Calculated properties

* Li3VO4·8H2O (#1): r²SCAN+rVV10 V/N 8.5 Å^3/atom
* zinc-blende aluminum arsenide (#216), defect pair of an Al-site vacancy and O at the As position: HSE06 total magnetic moment in charge state +1 1 μ_B, total magnetic moment in charge state -1 1 μ_B, total magnetic moment in charge state -2 0 μ_B